{"compound": "Y3Pd2Ga", "space_group": "P4/mmm", "method": "DFT (PBEsol)", "elastic stiffness constant C33 [GPa]": 122.1, "elastic stiffness constant C44 [GPa]": 37.73, "direction-averaged Drude plasma frequency [eV]": 4.454, "free-carrier plasma energy in the ab plane [eV]": 4.641, "c-axis Drude plasma frequency [eV]": 4.054, "orientationally averaged ρλ figure of merit [10⁻¹⁶ Ω m²]": 13.64}